Calculated properties

Formula; Space group; Case; Functional; Remark; Result
YSc3Al4Si4; Cm; -; DFT-r2SCAN; -; lowest optical phonon at the zone centre (negative if imaginary) 146.4 cm⁻¹
Cd4Li5; No. 164; -; MACE-MPA-0 (machine-learned potential); -; "shear modulus (Hill average) 16.55 GPa; Young's modulus (Hill average) 41.37 GPa; elastic constant C11 61.05 GPa; elastic constant C12 15.93 GPa; elastic constant C13 6.02 GPa; elastic constant C33 69.63 GPa"
IrPTe; No. 29; -; optB88-vdW; -; hole mass (harmonic mean over directions) 0.489 m_e
BiSeCl; No. 160; -; PBEsol+D3(BJ); -; volume 27.7 Å³/atom
B2 AuMg; Pm-3m; -; DFT-r2SCAN; -; formation energy -0.61 eV/atom
NbAlSr2O6; No. 87; -; DFT-HSE06; doubtful; volume 11.7 Å³/atom
Ru2TiY; No. 123; -; PBEsol+SOC; -; calculated band gap 0.00 eV
W4TiSc; No. 216; -; AM05; -; density of states within about 0.2 eV of the Fermi level 0.740 states/eV per atom
ordered CuS0.5Te0.5; No. 115; +2.4% isotropic strain within the (100) plane; DFT-PBEsol; -; volume 20.3 Å³/atom
Mg3CaP2N6; No. 1; -; DFT-HSE06; -; calculated band gap 4.78 eV
L21 MnFe2Ga; Fm-3m; -; DFT (LDA); "not the ground state; without LO-TO splitting"; highest zone-center phonon 294 cm-1
CuNa2AsS4; No. 121; lattice fixed to that of Na2CuSbS4; DFT-r2SCAN; -; lowest optical phonon at the zone centre (negative if imaginary) 73.62 cm⁻¹